Q: What does r2SCAN+rVV10 give for monoclinic Mg₂WSe₄ (Cm)?
A: The mass density is 6.00 g/cm^3, the formation energy with respect to competing phases is 60 meV per atom and the energy of cohesion is 4.31 eV atom⁻¹.

Task: estimate the HSE06+D3 result for orthorhombic ScSbS₃ (Pnma).
Answer: formation energy -1.23 eV atom⁻¹